Computed values

Within DFT (r2SCAN), V_O^0 in KBa7Sc4Nb4O24 in P-43m, No. 215 (O-rich limit) is found to have a formation enthalpy of 0.25 eV.

A neutral Cd vacancy in CsCdAs in P63/mmc (Cd-rich) was studied in DFT (r2SCAN), where its formation enthalpy equals 2.09 eV.

A neutral O vacancy in Sr2CoAlO6 in Fm-3m (O-rich) was studied in DFT (r2SCAN), where its formation enthalpy equals 0.29 eV.

Within DFT (r2SCAN), a neutral Ca vacancy in Sr4CaSi3 in I4/mcm (Ca-rich) is found to have a formation enthalpy of 1.77 eV.

Within r²SCAN+rVV10, V_O^0 in LiY2FeO6 in P2_1/c, No. 14 (O-rich limit) is found to have a formation enthalpy of 2.53 eV.

V_Ga^0 in Sc8Ag4Ga3Sn in P4/mmm, No. 123 (Ga-rich limit) was studied in DFT (r2SCAN), where its formation enthalpy equals 2.00 eV.

V_Ni^0 in W2NiPt3 in Pma2, No. 28 (Ni-rich limit) was studied in DFT (r2SCAN), where its formation enthalpy equals 1.83 eV.

Within DFT (r2SCAN), V_Nb^0 in ZrNb4Si2Sb in I4/mcm, No. 140 (Nb-rich limit) is found to have a formation enthalpy of 2.46 eV.

V_Te^0 in Te2Se in P6_3mc, No. 186 (Te-rich limit) was studied in r²SCAN+rVV10, where its formation enthalpy equals 0.82 eV.

Within DFT (r2SCAN), V_Ni^0 in La2Ni3CuSb4 in P-4m2, No. 115 (Ni-rich limit) is found to have a formation enthalpy of 0.23 eV.

Within DFT (r2SCAN), V_O^0 in PbCd2HfO6 in P2_1/c, No. 14 (O-rich limit) is found to have a formation enthalpy of 2.43 eV.

V_Zn^0 in Sc4Ag3Zn3 in P4/mmm, No. 123 (Zn-rich limit) was studied in DFT (r2SCAN), where its formation enthalpy equals 1.65 eV.

V_Si^0 in Ac2Si2S7 in P-1, No. 2 (Si-rich limit) was studied in DFT (r2SCAN), where its formation enthalpy equals 3.70 eV.

A neutral O vacancy in HgCd3Ta4O14 in Pmna (O-rich) was studied in hybrid DFT (HSE06), where its formation enthalpy equals 2.27 eV.

Within r²SCAN+U, V_O^0 in Sn8W8O33 in P1, No. 1 (O-rich limit) is found to have a formation enthalpy of 1.13 eV.

Within DFT (r2SCAN), V_Se^0 in Y2ZnSe4 in P6_3mc, No. 186 (Se-rich limit) is found to have a formation enthalpy of 3.69 eV.

V_Te^0 in Na3Sr2GaAs2Te2 in Ibam, No. 72 (Te-rich limit) was studied in r²SCAN+rVV10, where its formation enthalpy equals 4.11 eV.

V_Fe^0 in Fe2TaSi in Fm-3m, No. 225 (Fe-rich limit) was studied in DFT (r2SCAN), where its formation enthalpy equals 0.36 eV.

Within DFT (r2SCAN), V_O^0 in wolframite InNbO4 (O-rich limit) is found to have a formation enthalpy of 4.73 eV.

V_Al^0 in InAlSb2 in P-4m2, No. 115 (Al-rich limit) was studied in r²SCAN+rVV10, where its formation enthalpy equals 2.75 eV.

Within DFT (r2SCAN), V_Y^0 in Y2CoOs3Si4 in P-4m2, No. 115 (Y-rich limit) is found to have a formation enthalpy of 5.13 eV.

Within DFT (r2SCAN), V_N^0 in Zn3Sc2N4 in P6_3/mmc, No. 194 (N-rich limit) is found to have a formation enthalpy of 0.57 eV.

Within DFT (r2SCAN), V_N^0 in ThHf2N4 in Pnma, No. 62 (N-rich limit) is found to have a formation enthalpy of 2.47 eV.

Within DFT (r2SCAN), V_O^0 in In5Al3(BO3)8 in R-3, No. 148 (O-rich limit) is found to have a formation enthalpy of 5.53 eV.